First-principles data

Ag₃SCl (space group R3); r²SCAN+rVV10; formation energy: -0.3 eV/atom
SrCu₂As₄ (space group I4/mmm); r2SCAN; formation energy: -0.3 eV/atom
Li₄BeN₂ (space group Immm); optB86b-vdW; formation energy: -0.6 eV/atom
sulvanite-type copper tantalum telluride; r2SCAN; formation energy: -0.3 eV/atom
Tl2ZnGeTe4 (space group I-42m); r²SCAN+rVV10; formation energy: -0.3 eV/atom
BiCu₂SbSe₄ (space group Pmn2₁); r2SCAN; formation energy: -0.2 eV/atom
Ba₂Rh₃PdH (space group R3m); r2SCAN; formation energy: -0.3 eV/atom
NaCa3SiSb (space group Pmc21); r2SCAN; formation energy: -0.7 eV/atom
Pd₄Be₃Al (space group Im3̄m); r2SCAN; formation energy: -0.6 eV/atom
Tc2RuSi2 (space group I4mm); r2SCAN; formation energy: -0.4 eV/atom
TaVOs (space group P3̄m1); r2SCAN; formation energy: -0.4 eV/atom
Ni₂BeH₂ (space group I4/mmm); r2SCAN; formation energy: -0.1 eV/atom
KGeP (space group P6₃mc); r²SCAN+rVV10; formation energy: -0.4 eV/atom
TiRuRhIn (space group R3̄m); r2SCAN; formation energy: -0.7 eV/atom
BaPbHf₂S₆ (space group Pmn2₁); r²SCAN+rVV10; formation energy: -1.7 eV/atom
NaTl₂ (space group P6/mmm); r2SCAN; formation energy: -0.1 eV/atom
Y₄BCF (space group R3̄m); PBEsol; formation energy: -1.0 eV/atom
CaBe₂Si₂ (space group C2/m), no spin; r²SCAN+rVV10; formation energy: -0.3 eV/atom
LuMg2Zn4 (space group I4/mmm); PBE; formation energy: -0.2 eV/atom
DyRhBi (space group P6̄2m); PBEsol; formation energy: -0.8 eV/atom
Na₂PtH₅ (space group P4/mmm); r2SCAN; formation energy: -0.4 eV/atom
tetragonal bismuth(III) oxybromide (space group P4/nmm); HSE06+D3; formation energy: -1.2 eV/atom [observed: formation enthalpy -297 kJ/mol]
Mg₂TaN₃ (space group Cc); r2SCAN; formation energy: -1.3 eV/atom
Hf3MoC4 (space group R-3m); r2SCAN; formation energy: -0.8 eV/atom
TlPbO₃ (space group R3c); r2SCAN; formation energy: -0.8 eV/atom
Pb₂NbS₂ (space group R3m); r²SCAN+rVV10; formation energy: -0.8 eV/atom
K3WO3(PO4) (space group P3m1); r2SCAN; formation energy: -2.3 eV/atom
Sr₃Ga₂N₂H (space group I4/mmm); r2SCAN; formation energy: -0.6 eV/atom
Rb3Au7 (space group Cmmm); r²SCAN+rVV10; formation energy: -0.3 eV/atom
Li₂WO₄·H₂O (space group P2₁); r2SCAN; formation energy: -2.0 eV/atom
hafnium zirconate (space group P2₁2₁2); r2SCAN; formation energy: -3.7 eV/atom
YGaTe₂ (space group R3̄m); r2SCAN; formation energy: -1.1 eV/atom